compound & case & functional & remark & Cl 2p3/2 binding energy shift relative to Cl bonded to Si in gas-phase Si$_{2}$Cl$_{6}$ [eV] \\
\hline
clean monoclinic HfO$_{2}$(001) slab & Cl atom (bonded to 2 Hf of the surface; Cl-surface Hf 2.54 to 2.76 Å) of reacted Si2Cl6 (split into Cl4Si2 (on O) and 2 × Cl (on Hf)), coverage 0.95 per nm² & HSE06 ΔSCF on r²SCAN+rVV10 geometries & not checked against measurements; the surface is metastable, as it has a lower form; other products may be lower & -2.87 \\